The reaction N-H* + N-Sn(NMe2)3* → (N)2Sn(NMe2)2* + HNMe2 (later ligand exchange; following N-H* + Sn(NMe2)4 → N-Sn(NMe2)3* + HNMe2; the grafted Sn is bonded to one NH of the surface) on NH2/NH-terminated β-Si3N4(0001) (6.0 and 6.0 nm⁻², respectively) (1.50 nm² surface cell) was studied in transition-state theory on r2SCAN+rVV10 (remark: this method missed its lab check on barriers; may be largely strain), where its barrier-crossing rate constant at 100 °C expressed as log10(k/s⁻¹) equals -1.6, its barrier-crossing rate constant at 200 °C expressed as log10(k/s⁻¹) equals 1.3, its barrier-crossing rate constant at 300 °C expressed as log10(k/s⁻¹) equals 3.3 and its barrier-crossing rate constant at 400 °C expressed as log10(k/s⁻¹) equals 4.7.

The ligand transfer F* + BBr3 → Br* + BFBr2, which hands Br to a top Li atom (originally bonded to 5 F) on (100) facet of LiF (surface unit cell of 1.18 nm²) was studied in transition-state theory on HSE06-D3(BJ)//r2SCAN+rVV10 (remark: r2SCAN+rVV10 missed its lab check on barriers; a lower path may exist; the saddle may be that of another motion), where its log10 of the rate constant (s⁻¹) from the adsorbed state at 150 °C equals 6.3, its log10 of the rate constant (s⁻¹) from the adsorbed state at 250 °C equals 7.5 and its log10 of the rate constant (s⁻¹) from the adsorbed state at 350 °C equals 8.3.

The reaction AsH2C(CH3)3(g) → AsHC(CH3)3* + H* (dissociative adsorption; AsHC(CH3)3 goes to the Ga atom and H to the As atom) at the two atoms of one dimer (bare Ga and bare As) on clean GaAs(001)-c(4×4)α (the dimer is the middle one of its block, 1.28 nm² cell) was studied in transition-state theory on r2SCAN+rVV10 (remark: this method missed its lab check on barriers), where its log10 of the rate constant in s⁻¹ from the adsorbed state at 400 °C equals 3.9, its log10 of the rate constant in s⁻¹ from the adsorbed state at 550 °C equals 5.6 and its log10 of the rate constant in s⁻¹ from the adsorbed state at 700 °C equals 6.7.

The etch step (*O)2Si(OH)2 + H2O(g) + H2O(g) → (*O)Si(OH)3 + *OH + H2O(g) (H2O breaking the Si-O back bond, with a second H2O as the proton's relay; once the site has reacted with 1 H2O) on amorphous SiO2 surface with 1.4 free OH/nm² (reaction site: Si, initial bonds to O: 1.61, 1.63, 1.63 and 1.64 Å, bond broken: 1.61 Å, cell area: 1.45 nm²) was studied in transition-state theory on r2SCAN+rVV10 (remark: this method missed its lab check on barriers; a higher saddle may lie on the way; one patch of a glass that a learned potential made; one site of one small amorphous model; the barrier may be largely the molecule's release from another site; the saddle may be that of another motion; the surface is metastable, as it has a lower form), where its log10 of the rate constant in s⁻¹ for reaction from the adsorbed state at 25 °C equals -28.6, its log10 of the rate constant in s⁻¹ for reaction from the adsorbed state at 250 °C equals -10.6 and its log10 of the rate constant in s⁻¹ for reaction from the adsorbed state at 600 °C equals -1.0.